Calculated properties

Task: estimate the r²SCAN+rVV10 result for tetragonal NiNb8PTe8 in #89.
Answer: heat of formation -0.61 eV per atom

Task: estimate the r²SCAN+U result for CsNa2Mo3O6 in P-3m1.
Answer: heat of formation -1.87 eV per atom

Q: What does OFR2 give for tetragonal V2CoNi in #139?
A: The heat of formation is -0.18 eV per atom.

Q: What does r²SCAN+D4 give for rhombohedral PtO2 in #166?
A: The heat of formation is -0.58 eV per atom.
As measured, PtO2 (phase not stated) has a formation enthalpy of -134 kJ/mol (298 K).

Q: What does r2SCAN meta-GGA give for tetragonal Zr3SnO8 in #121?
A: The heat of formation is -3.22 eV per atom.

Q: What does r²SCAN+rVV10 give for OsSi2 in P4/mmm?
A: The heat of formation is -0.20 eV per atom.
Experimentally, OsSi2 (Cmce) has a formation enthalpy of -114.7 kJ/mol.

Task: estimate the r2SCAN meta-GGA result for monoclinic Ag2InAlTe4 in #7.
Answer: heat of formation -0.40 eV per atom

Task: estimate the HSE06+D3 result for trigonal Mo2CCl2 in #164.
Answer: heat of formation -0.51 eV per atom

Q: What does r²SCAN+rVV10 give for SrCN2 in Pnma?
A: The heat of formation is -1.01 eV per atom.
As measured, SrCN2 (phase not stated) has a formation enthalpy of -72.5 kcal/mol (298 K).

Q: What does r²SCAN+U give for rhombohedral WMoO6 in #146?
A: The heat of formation is -2.03 eV per atom.

Q: What does r2SCAN meta-GGA give for tetragonal Y5Ir2Pb in #140?
A: The heat of formation is -0.78 eV per atom.

Task: estimate the r2SCAN meta-GGA result for tetragonal MnNiAl2 in #123.
Answer: heat of formation -0.49 eV per atom